Simulation summary

rhombohedral Sc4Rh2AuCu [R-3m], copper-site palladium (Pd_Cu), 1 in 4; HSE06 hybrid DFT; substitutional energy -1.42 eV
Hf2TiSe2Te4, neutral antisite titanium on the tellurium sublattice (Ti_Te) (next to 3 Hf) in a sheet, 27-atom cell; DFT-LDA (remark: doubtful); work function Φ 4.59 eV
rhombohedral Co2Sb3 [R-3c], (10-11)-oriented surface, 5.2 Å film; r2SCAN+rVV10; surface energy 1.26 J/m^2
tetragonal W2Rh9Ga [P4/mmm], tungsten-site zirconium (Zr_W), 1 in 8; GAM (remark: doubtful: it includes the strain energy of another functional's geometry); substitutional energy -1.63 eV
orthorhombic InAl4PAs4 [Imm2], neutral interstitial hydrogen (H_i), 50-atom cell, from the pure elements; r2SCAN meta-GGA (remark: doubtful); defect formation enthalpy ΔH_f 2.02 eV
θ-TaN [P-6m2], Zn substituting for Ta, 1 in 18; r2SCAN meta-GGA; D(E) averaged from about 0.4 eV below to about 0.4 eV above E_F 0.193 states/eV per atom
rhombohedral InGa3PAs3 [R3m], indium-site cadmium (Cd_In), 1 in 4; HSE06 hybrid DFT; calculated E_gap (HOMO-LUMO) 0.000 eV
monoclinic Sc4Cu4PO7 [Cm], close pair; r2SCAN meta-GGA (remark: doubtful: the cells may differ in a second way, such as a distortion that only some of them made, so their differences needn't come from the stated change); pair association energy (negative favors association) -2.357 eV
hexagonal VNi3 [P63/mmc], (0001)-oriented surface, 8.2 Å film; DFT (PBEsol); D(E) averaged from about 0.2 eV below to about 0.2 eV above E_F 0.910 states/eV per atom
Sc4CN [P2/m], neutral Sc vacancy (next to 1 C and 2 N), 24-atom cell; r2SCAN+D3(BJ); D(E) averaged from about 0.4 eV below to about 0.4 eV above E_F 0.668 states/eV per atom
rhombohedral Sc4IrCo2 [R-3m]; HSE06 hybrid DFT; D(E) averaged from about 0.4 eV below to about 0.4 eV above E_F 0.502 states/eV per atom
tetragonal RuCu8 [I4/mmm]; MACE-MPA-0 (machine-learned potential); ΔE_f 0.12 eV/atom
La3RuIn [R3c], Mg substituting for In, 1 in 6; PET-OMat-S (machine-learned potential); substitutional energy 0.99 eV
trigonal La3BiS2 [P-3m1], (11-20)-oriented surface, 4.3 Å film; r2SCAN meta-GGA; work function Φ 2.59 eV
MnSn2O2Cl2 [C2/m], sheet, 1 layer; vdW-DF-cx (remark: not the ground state); net spin moment 0.71 μB/atom
tetragonal Ag2Bi2O2SSe [P4mm], selenium-site phosphorus (P_Se), 1 in 4; optB88-vdW (remark: doubtful); net spin magnetization integrated over the cell 0.369 μB; maximum local spin moment 0.160 μB
TiGeO4 [I-4m2], (100) surface, 3.7 Å film; HSE06 hybrid DFT; electron affinity 3.91 eV
tetragonal AgCd2AlO4 [I-42m]; DFT (PBEsol); D(E) averaged from about 0.2 eV below to about 0.2 eV above E_F 0.206 states/eV per atom
cubic Ba2InSbO6 [Fm-3m], indium-site gallium (Ga_In), 1 in 4; GAM (remark: doubtful: it includes the strain energy of another functional's geometry); substitutional energy 0.03 eV
tetragonal NbPd2Al [P4/mmm], aluminum-site germanium (Ge_Al), 1 in 8; MS-B86bl (remark: doubtful: the average over energy may be far from the value at the Fermi level itself, and can even change the other way); D(E) averaged from about 0.4 eV below to about 0.4 eV above E_F 0.613 states/eV per atom
monoclinic Pd5Se [C2/m], (010)-oriented surface, 6.5 Å film; r2SCAN meta-GGA; work function Φ 5.01 eV
orthorhombic Al5As3Sb2 [Imm2], (010)-oriented surface, 10.4 Å film; SCAN; electron affinity 4.50 eV
beta-tungsten diphosphide, (100)-oriented surface, 7.9 Å film; r2SCAN meta-GGA; mean nearest-neighbour distance 2.266 Å; slab thickness between the outermost nuclei 6.575 Å; minimum nearest-neighbour distance 2.163 Å
rhombohedral Nb3Mo3AgAl [R3], neutral antisite silver on the molybdenum sublattice (Ag_Mo), 32-atom cell, from the pure elements; HSE06 hybrid DFT (remark: doubtful: it includes the strain energy of another functional's geometry); defect formation enthalpy ΔH_f 0.40 eV
HfTi4C5 [I4/mmm], neutral Ti vacancy (site 2 of 2), 50-atom cell; HSE06 hybrid DFT (remark: doubtful: the cell's symmetry or starting geometry may have kept it from a lower structure); D(E) averaged from about 0.4 eV below to about 0.4 eV above E_F 0.161 states/eV per atom
tetragonal TiNb2Mo3 [P4/mmm], niobium-site chromium (Cr_Nb), 1 in 8; r2SCAN meta-GGA; substitutional energy 0.84 eV
orthorhombic Sc4SbTe3 [Cmmm], neutral vacancy on the scandium sublattice (V_Sc) (next to 1 Sb and 5 Te), 32-atom cell, from the pure elements; HSE06 hybrid DFT (remark: doubtful: it includes the strain energy of another functional's geometry); defect formation enthalpy ΔH_f -0.01 eV
monoclinic PdNi3N [Cm]; optPBE-vdW (remark: doubtful: the average over energy may be far from the value at the Fermi level itself, and can even change the other way); D(E) averaged from about 0.4 eV below to about 0.4 eV above E_F 1.030 states/eV per atom
orthorhombic Ni3Fe3Cu2 [Cmmm]; EAM (force field); atomic volume 11.5 A^3/atom
tetragonal Ca4AuZn [P4/mmm], neutral interstitial argon (Ar_i), 24-atom cell; DFT (PBEsol); D(E) averaged from about 0.4 eV below to about 0.4 eV above E_F 0.752 states/eV per atom
tetragonal Rb5Hg19 [I4/m], mercury-site aluminum (Al_Hg) (4-fold site), 1 in 19; DFT (PBEsol); substitutional energy 0.68 eV
orthorhombic perovskite yttrium scandate, scandium-site iron (Fe_Sc), 25% Fe; AM05+U; net spin magnetization integrated over the cell 5 μB; maximum local spin moment 4.272 μB